Simulation summary

Au1 Ga4 La2 Rh3 (P-4m2, tetragonal) by r2SCAN → imaginary part of the dielectric constant due to interband transitions at 3 eV 9.5, imaginary part of the dielectric constant due to interband transitions at 5 eV 6.2
Ag4 Zr3 (I4/mmm, tetragonal) by r2SCAN → mean Bader charge on zirconium atoms 1.09 e, mean Bader charge on silver atoms -0.76 e
As1 Sn3 Te2 (I4/mmm, tetragonal) by r²SCAN+rVV10 → free-carrier plasma energy without interband screening 4.52 eV, unscreened plasma energy (minimum over polarisation directions) 2.96 eV, lowest volume plasmon energy Ep 15.20 eV, LSPR quality factor −ε′/ε″ (λ = 633 nm) 0.44, absorptance averaged over the solar spectrum in the opaque limit 32 %, fraction of daylight transmitted by a 10-nm-thick film 12 %
EuThSi2O7 (C2) by r2SCAN → Eu spin moment magnitude (with SOC) 6.68 μB, net spin magnetic moment including spin–orbit interaction 6.98 μB per formula unit
Ir5 Sc4 Zn1 (P4/mmm, tetragonal) by r2SCAN → real relative permittivity (n² − k²) at 633 nm -7.2, ε″(633 nm) 15
C14H13ClN2PdS (P-1) by r²SCAN+rVV10 → H–C nearest-neighbor distance 1.08 Å, nearest-neighbour N–N distance 1.28 Å, N–C nearest-neighbor distance 1.37 Å, nearest-neighbour C–C distance 1.38 Å, C–S nearest-neighbor distance 1.78 Å, Pd–C nearest-neighbor distance 1.98 Å
Ba1 Co1 O8 S2 (P-1, triclinic) by r²SCAN+U → hole effective mass mh* at 4° from [010] 19 m0
Ce2 S5 Si1 (P21/c, monoclinic) by r2SCAN → magnetization M 0.06 μ_B/atom